Simulation summary

beryllium telluride (BeTe) in P42/mnm, #136, uniaxial strain ∥ [110]: +1%; r²SCAN; strain-induced change in total energy: 0.440 meV atom⁻¹; σ_uniaxial (tensile > 0): 0.598 GPa
Co-Cu-Ag-Al compound Co4CuAgAl2 in Cmmm, #65, biaxial ε_∥ = +3%, (001) plane; EAM (force field); strain-induced change in total energy: 14.19 meV atom⁻¹; direction-averaged in-plane stress σ_ip (positive for tension): 5.664 GPa
Cs2MoO2S2 in C2/c, #15, biaxial ε_∥ = -2.4%, (001) plane; r²SCAN; strain-induced change in total energy: 3.535 meV atom⁻¹; direction-averaged in-plane stress σ_ip (positive for tension): -0.859 GPa
ZrMo2O8 in C2/c, -1.6% uniaxial strain along [010]; r²SCAN; strain-induced change in total energy: 0.659 meV atom⁻¹; σ_uniaxial (tensile > 0): -1.026 GPa
cubic CdTe, uniaxial strain ∥ [001]: +3%; GGA-PBEsol; strain-induced change in total energy: 2.239 meV atom⁻¹; σ_uniaxial (tensile > 0): 0.776 GPa
Nb-Ru compound Nb5Ru in P4/mmm, #123, uniaxial strain ∥ [100]: +1.6%; PET-OMat-S (machine-learned potential); strain-induced change in total energy: 2.306 meV atom⁻¹; σ_uniaxial (tensile > 0): 2.617 GPa
GeSeSnTe in R3m, #160, biaxial ε_∥ = -3%, (0001) plane; PET-OMAD-S (machine-learned potential); strain-induced change in total energy: 8.346 meV atom⁻¹; direction-averaged in-plane stress σ_ip (positive for tension): -1.751 GPa
delafossite CuLaO2, biaxial ε_∥ = -2.4%, (0001) plane; GGA-PBEsol; strain-induced change in total energy: 11.40 meV atom⁻¹; direction-averaged in-plane stress σ_ip (positive for tension): -4.388 GPa
calcium tin selenide (Ca3SnSe4) in P4/mmm, #123, biaxial ε_∥ = -0.8%, (001) plane; AM05; strain-induced change in total energy: 1.446 meV atom⁻¹; direction-averaged in-plane stress σ_ip (positive for tension): -1.132 GPa
Ga3InP2Sb2 in P3m1, #156, biaxial ε_∥ = -1.5%, (0001) plane; HSE; strain-induced change in total energy: 5.404 meV atom⁻¹; direction-averaged in-plane stress σ_ip (positive for tension): -2.285 GPa
CdHg4SeTe4 in R3m, #160, +4.5% biaxial strain in (11-20), no Poisson relaxation; DFT-LDA; strain-induced change in total energy: 44.23 meV atom⁻¹; direction-averaged in-plane stress σ_ip (positive for tension): 4.378 GPa
face-centered cubic Pd, biaxial ε_∥ = -1.5%, (111) plane; GFN1-xTB (tight binding); strain-induced change in total energy: 1.529 meV atom⁻¹; direction-averaged in-plane stress σ_ip (positive for tension): -1.763 GPa
MoCo2 in Immm, +3% biaxial strain in the (001) plane, other dimensions held; PET-OMat-S (machine-learned potential); strain-induced change in total energy: 32.09 meV atom⁻¹; direction-averaged in-plane stress σ_ip (positive for tension): 13.27 GPa
half-Heusler AsLiZn, +2% strain along [110], no Poisson relaxation; SCAN+rVV10; strain-induced change in total energy: 2.451 meV atom⁻¹; σ_uniaxial (tensile > 0): 2.339 GPa
HgZn5S4Te2 in R3, +4.5% shear strain between [11-20] and [0001]; r²SCAN; strain-induced change in total energy: 3.267 meV atom⁻¹; shear stress: 0.989 GPa
MnP-type NiSi in Pnma, +1% biaxial strain in the (100) plane; HSE; strain-induced change in total energy: 1.961 meV atom⁻¹; direction-averaged in-plane stress σ_ip (positive for tension): 2.230 GPa